According to r2SCAN, gold substituting for platinum (AuPt) in K3PtH5 (space group P4/mbm) (1-in-4 replacement) has a substitution energy of 2.54 eV.
According to HSE06, platinum substituting for palladium (PtPd) (next to 6 Au and 6 Pd) in Pd5Au6 (space group C2/m) (1-in-15 replacement) has a substitution energy of 0.21 eV.
At the r²SCAN+rVV10 level, sodium substituting for silver (NaAg) in AgAlTe2 (space group I-42d) (1-in-8 replacement) shows a substitution energy of -1.33 eV.
According to optB88-vdW, gallium substituting for lead (GaPb) in SrYPb6 (space group Fm-3m) (1-in-24 replacement) (remark: doubtful: it includes the strain energy of another functional's geometry) has a substitution energy of 0.07 eV.
According to optB88-vdW, lead substituting for gallium (PbGa) in Mg14InGa (space group P4/mmm) (1-in-4 replacement) (remark: doubtful: it includes the strain energy of another functional's geometry) has a substitution energy of 0.06 eV.
At the r²SCAN+D3(BJ)-ATM level, tin substituting for phosphorus (SnP) (site 4 of 6) in RuP3 (space group P-1) (1-in-36 replacement) shows a substitution energy of 2.72 eV.
According to r2SCAN, Zr substituting for Y in Y2BiO2 (space group I4/mmm) (1 in 10) (remark: doubtful: it includes the strain energy of another functional's geometry) has a substitution energy of 1.12 eV.
At the PBEsol level, As substituting for Sn in Rh6SnSb (space group Fm-3m) (1 in 4) shows a substitution energy of 0.25 eV.
According to PBEsol, Sn substituting for Sc (site 4 of 4) in YSc4AlN6 (space group Pm) (1 in 16) (remark: doubtful: it relaxed to a cell whose proportions differ from the given one's by over 8%) has a substitution energy of 4.69 eV.
According to GAM, Ag substituting for In (site 1 of 3) in In5Sn3 (space group P4/mmm) (1 in 20) (remark: doubtful: it includes the strain energy of another functional's geometry) has a substitution energy of 0.29 eV.
According to rev-vdW-DF2, lutetium substituting for molybdenum (LuMo) in β-MoGe2 (1-in-9 replacement) (remark: doubtful: it includes the strain energy of another functional's geometry) has a substitution energy of -0.35 eV.
At the PBEsol level, bismuth substituting for tellurium (BiTe) (next to 1 Au and 2 Sb) in BaAuSbTe3 (space group P21/m) (1-in-12 replacement) shows a substitution energy of 1.07 eV.